Formula, Case, Functional, Remark, Water coverage [H2O per nm²]
(100) surface of α-PbO2-type (Pbcn) GeO2, "Δμ(H2O) of -1.5 eV w.r.t. an isolated water molecule at 0 K, minimum-energy termination located", r2SCAN+rVV10, not checked against measurements, 3.9
"antipolar orthorhombic HfO2 (210) surface, space group Pbca", "long axis a, with water at a chemical potential of -1.5 eV from a free molecule's energy at 0 K, lowest termination found", r2SCAN+rVV10, not checked against measurements, 4.1